DFT results

PBEsol on HSE06 geometries gives the Ca(Al)–Cu(i) center in α-aluminum oxide (R-3c, #167) (charge +1, spin 1/2, about C1 symmetry, nucleus: O with 1 Cu at 1.91 Å and 4 Al at 1.91 to 2.10 Å, 1.91 Å from the atom with the most spin) an a_iso(¹⁷O) of -32.1 MHz, an anisotropic ¹⁷O hyperfine coupling constant b (A∥ = a + 2b) of -17.8 MHz, a nuclear quadrupole coupling constant of ¹⁷O of 2.59 MHz and a Voronoi spin population of the atom of 0.102 electrons.

r2SCAN+rVV10 gives the reaction Si-CH3 + H2S → Si-SH + CH4 of one molecule with one Si-CH3 bond in hydrogenated amorphous silicon-carbon alloy (a-SiC:H) with 42 at.% H (model composition Si40C44H60) (at one 1.87 Å bond picked for a low transition state, with the attacked Si bonded to 1 H and 3 C, and the leaving C to 3 H and 1 Si at angles of 107°, 112° and 114° to the bond, with the molecule beside it, before it reacts) (remark: the glass is a bond-switching model) a net charge on the attacked Si by Bader partitioning of 2.71 e, a net Bader charge on the departing C of -0.75 e, a Bader charge on the S atom of the molecule of 0.05 e and an atoms-in-molecules (AIM) net charge of the transferred hydrogen of -0.03 e.

DFT-r2SCAN predicts that an O atom (bonded to 2 In and 1 Ga; 3.57 Å from the defect) at interstitial H (charge +1; as a hydroxyl; nearest metals In at 2.5 Å, In at 2.6 Å, In at 2.6 Å, In at 2.7 Å and In at 3.2 Å) in amorphous In-Ga-Zn-O (In:Ga:Zn = 10:1:1) (remark: such values missed their lab check; a learned potential made the glass) has a ¹⁷O quadrupolar coupling constant C_Q of 3.73 MHz and an asymmetry ηQ of the quadrupole coupling tensor of 0.80.

DD-PBE0 on HSE06 geometries gives the Ca(Al)–Ga(Al) center in aluminum nitride (charge 0, spin 1/2, about C1 symmetry, nucleus: N with 2 Al at 1.90 to 1.93 Å, 1 Ga at 1.95 Å and 1 Ca at 2.22 Å, with the most spin) an a_iso(¹⁴N) of 24.5 MHz, a dipolar hyperfine coupling T of ¹⁴N (A∥ = A_iso + 2T) of 36.0 MHz, an e²Qq/h (¹⁴N) of 4.77 MHz and a Voronoi spin population of the atom of 0.756 electrons.

DFT-HSE06 predicts that the point defect Na(Mg) in MgZn3Se4 (P-43m, #215) (ordered alloy) (remark: a lower state may be missing; a further charge may be stable; not checked against measurements) has a most positive stable charge of 1 e and a lower end of the stable charge-state range of -1 e.

r2SCAN with half a core hole predicts that an O atom (of a hydroxyl; neighbours Ga at 1.99 Å (which has 5 O), Ga at 2.01 Å (6 O), In at 2.31 Å (6 O); H at 1.022 Å; 1.02 Å from the defect) at interstitial H (charge +1; as a hydroxyl; nearest metals Ga at 2.4 Å, Ga at 2.4 Å, Ga at 2.4 Å, In at 2.8 Å and In at 2.9 Å) in indium gallium oxide (amorphous, 2 In per 1 Ga) (broadening of 1 eV, energy axis shifted so the ZnO peak matches experiment) (remark: not checked against measurements; a learned potential made the glass) has an O K-edge XAS peak cross-section (1st of 2 peaks) of 0.82 Mb and a σ_peak (O K-edge, 2nd of 2 peaks) of 1.56 Mb.

DFT-HSE06 predicts that the Al(Hf)–Y(Zr) center in HZO (Pc, #7) (polar orthorhombic phase, Hf and Zr in alternate (001) planes, charge -1, spin 1/2, about C1 symmetry, nucleus: Hf with 7 O at 2.02 to 2.37 Å, 2.37 Å from the atom with the most spin) (remark: this charge is never the stable one) has a Voronoi spin population of the atom of -0.010 electrons and a d contribution to the site's PAW-sphere spin magnetisation of -0.009 electrons.

LAK with a full core hole on r2SCAN geometries gives an O atom (of a hydroxyl; neighbours Ga at 1.87 Å (which has 4 O), Ga at 2.15 Å (5 O), In at 2.34 Å (6 O); H at 0.995 Å; 1.0 Å from the defect) at interstitial H (charge +1; as a hydroxyl; nearest metals Ga at 2.2 Å, Zn at 2.4 Å, Ga at 2.7 Å, In at 2.8 Å and In at 2.9 Å) in amorphous In-Ga-Zn oxide (In:Ga:Zn = 1:4:1) (1 eV broadening, energy scale calibrated to ZnO's measured peak) (remark: not checked against measurements; a learned potential made the glass) an O K-edge XAS peak cross-section (1st of 3 peaks) of 1.22 Mb, a σ_peak (O K-edge, 2nd of 3 peaks) of 0.87 Mb and an O K-edge XANES peak cross-section (peak 3 of 3) of 0.50 Mb.

r2SCAN+rVV10 predicts that a C atom (in C2H5; bonded to 2 H and C, and to 2 Cu of the surface) of the adsorbed product of the step ZnEt2 → ZnEt* + Et* on bare Cu(110) (coverage 0.93 per nm²) (remark: the product may have lower forms) has a minimum bond distance r_min(C–H) of 1.10 Å, a length of the longest carbon–hydrogen bond of 1.11 Å, a carbon–carbon bond length of 1.53 Å, a shortest C–Cu_surf bond distance of 2.06 Å, a longest adsorbate–surface C–Cu bond of 2.13 Å and a height above the topmost non-hydrogen atom of the adsorbate-free surface of 1.8 Å.

DFT-PBEsol predicts that adsorbed atomic O on the (110) surface of NiAl (Pm-3m) (unreconstructed, with the step along [1-11], on the vicinal (5 4 -1) surface with terraces 10.5 Å wide, one O per 9.9 Å of step, with O at the step, bonded to 1 Al of the step's edge, 1 Al of the terrace and 1 Ni of the step's edge) has a height relative to the unrelaxed step edge of 1.01 Å, a lateral position relative to the bulk-terminated step edge (lower-terrace side positive) of -0.73 Å and a d_min(O-Al) of 1.80 Å.

RPBE//r2SCAN+rVV10 predicts that the etch step (*Ge)GeH3 + *Ge-H → *Ge + *Ge + GeH4(g) (GeH4 leaving, with a neighbour's H; once the site has reacted with 2 H2) on hydrogen-passivated Ge(100)-2×1 surface with one hydrogen atom on each dimer atom (lateral cell size: 1.28 nm²) (remark: r2SCAN+rVV10 missed its lab check on barriers) has an activation barrier of 1.08 eV and a largest forward energy span between any two states of the reaction profile, including desorption of 1.08 eV.

DD-PBE0 on HSE06 geometries predicts that the point defect S(O) in magnesium oxide (charge +1, spin 1/2, about D2h symmetry, nucleus: S with 6 Mg at 2.31 to 2.33 Å, part of the defect and with the most spin) has a CQ(³³S) of -40.9 MHz and a Voronoi spin population of the atom of 0.528 electrons.

r2SCAN+rVV10//rev-vdW-DF2 predicts that SiCl4 adsorbed on Si-terminated Mo3Si(110) precovered with 8.9 Si per nm² (1.35 nm² cell) (remark: the same calculation in rev-vdW-DF2 missed its lab check on clean surfaces) has a surface binding energy of the adsorbate, Eb (negative if bound) of -0.49 eV and a weakening of adsorption relative to the clean surface (positive if weaker) of -0.02 eV.

optB88-vdW//rev-vdW-DF2 gives the reaction Mo(CH2CHCH2)Cp(CO)2* → Mo(CH2CHCH2)Cp(CO)* + CO* on Mo(110) precovered with 11.4 H per nm² (periodic surface cell of 1.75 square nanometres) (remark: the same calculation in rev-vdW-DF2 missed its lab check on clean surfaces' barriers; an adsorbed state may be short-lived; the barrier may be far too high, as the top wasn't joined to the reactant; no saddle, as the path falls straight to the products) a barrier along the proposed path, relative to the adsorbed reactant of 0.61 eV.

DFT (LDA) gives a rock-salt CaO supercell with 2 of its 16 Ca atoms replaced by Be (one quasirandom cell at its zero-stress lattice parameters, P-1 space group, pseudocubic axes ordered a ≤ b ≤ c) (remark: not checked against measurements) a unit cell parameter a of 4.670 Å, a b of 4.676 Å, a lattice parameter c of 4.689 Å, a formula unit volume Vfu of 25.58 Å^3 and a maximum deviation of the cell angles from 90° of 1.9 °.

RPBE//rev-vdW-DF2 gives CH3* on Ru(0001) with C5H5 preadsorbed at 1.9 nm⁻² (periodic surface cell of 1.59 square nanometres) (remark: the same calculation in rev-vdW-DF2 missed its lab check on clean surfaces; the clean surface's cell may differ in width) a weakening of adsorption relative to the clean surface (positive if weaker) of 0.22 eV.

r2SCAN+rVV10//rev-vdW-DF2 predicts that the reaction SiBr3N(CH3)2* → SiBr2N(CH3)2* + Br* on Si-terminated HfSi(210) (axes b < c < a) (remark: the same calculation in rev-vdW-DF2 missed its lab check; the saddle is mainly another motion than the bond's breaking) has a transition-state energy relative to the adsorbed reactant of 0.17 eV and a TS energy vs. gas-phase reactant of -0.98 eV.

transition-state theory with Eckart tunneling on ωB97M-V//ωB97X-D3(BJ) gives the gas-phase formation of Si(CH3)(OCH3)3 and CH4 from Si(CH3)2(OCH3)2 and CH3OH by protonolysis (remark: this method missed its lab check on rates) a decadic logarithm of the fraction of reactive collisions in the infinite-pressure limit at 100 °C of -28.7, a decadic logarithm of the fraction of reactive collisions in the infinite-pressure limit at 200 °C of -24.0, a decadic logarithm of the fraction of reactive collisions in the infinite-pressure limit at 300 °C of -20.8 and a decadic logarithm of the fraction of reactive collisions in the infinite-pressure limit at 400 °C of -18.6.

DFT-r2SCAN gives t-phase ZrO2 (space group P42/nmc) with 3.12 cation% La and 3.12 cation% V (zero stress, one Zr30LaVO64 special quasirandom structure (SQS)) (remark: not checked against measurements) an average high-frequency dielectric constant ε∞ of 5.09.

DFT-r2SCAN gives a Ga atom (bonded to 4 O; 2.99 Å from the defect) at interstitial H (charge -1; as H on metal; nearest metals Ga at 1.6 Å, Ga at 1.8 Å, Ga at 2.8 Å, Ga at 2.9 Å and Ga at 3.0 Å) in amorphous Ga2O3 (remark: such values missed their lab check; a learned potential made the glass; usually not the lowest form at this charge) a ⁷¹Ga quadrupolar coupling constant C_Q of 21.9 MHz and an asymmetry ηQ of the quadrupole coupling tensor of 0.67.

HSE06-D3(BJ)//r2SCAN+rVV10 gives the reaction O-H* + O-Y(OH)2* → (O)2Y(OH)* + H2O (condensation; following O-H* + YCp3 → O-Y(C5H5)2* + CpH and then O-Y(C5H5)2* + H2O → O-Y(C5H5)(OH)* + CpH and then O-Y(C5H5)(OH)* + H2O → O-Y(OH)2* + CpH; the grafted Y is bonded to two O and one OH of the surface) on amorphous SiO2 with 4.1 OH per nm² (1.45 nm² cell) (remark: not checked against measurements; a surface group had already gained or lost an atom, unlike in the equation; may be largely strain; one patch of a glass that a learned potential made; the starting fragment isn't quite the equation's) an activation energy, greatest rise from a minimum to a saddle point of 0.19 eV, a reverse activation barrier Ea,r with respect to the adsorbed products of 0.25 eV and a maximum rise in energy from any state to a later one on the full reaction and desorption profile of 0.89 eV.

r2SCAN+rVV10 predicts that an Pt atom at an interstitial site inside a suspended 2H-MoTe2 monolayer (remark: not checked against measurements) has a ΔHf(q = 0) vs fcc Pt of 1.94 eV.

PW6B95-D3(BJ)//ωB97X-D3(BJ) (ωB97X-V for some structures) gives the gas-phase oxidative addition Ru(cymene) + CH3OH → RuH(cymene)(CH3O) (cymene: p-cymene) (remark: the same calculation in ωB97M-V missed its lab check on activation energies) an activation enthalpy at 298 K relative to the separated reactants on the singlet surface of -10.2 kJ mol⁻¹.

rev-vdW-DF2 predicts that the reaction Ir(MeCp)* + H* → Ir* + MeCpH* on Ir(100) (MeCpH: 1-methylcyclopentadiene) (remark: this method puts whole depositions too far uphill) has a reaction energy relative to isolated adsorbed species, without coadsorbate interactions of 0.66 eV.